Task: estimate the RPBE//rev-vdW-DF2 result for the reaction N2H4* → 2 NH2* on Mo(110) precovered with 2.9 (CH3)3CN per nm² (1.75 nm² cell) (remark: the clean surface's cell may differ in width).
Answer: energy of the transition state less that on the clean surface, both relative to the gas 1.07 eV

Task: estimate the rev-vdW-DF2 result for the reaction RuH2(PF3)4* → RuH2(PF3)3* + PF3* on Al-terminated RuAl(100) precovered with 13.6 H per nm² (1.61 nm² cell) (remark: this method missed its lab check on clean surfaces' barriers; only an estimate, as no saddle converged; the clean surface's value is doubtful).
Answer: energy of the transition state less that on the clean surface, both relative to the gas -0.16 eV